First-principles data

PBEsol gives cubic Cd₃SnO [Pm3̄m] a calculated density of 7.878 g/cm³, a cell parameter a of 4.634 angstrom and a mean Cd-site bond distance (CN = 2) of 2.317 angstrom.
EV93 gives Fe2BC [P-6m2] a theoretical band gap Eg of 0.00 eV.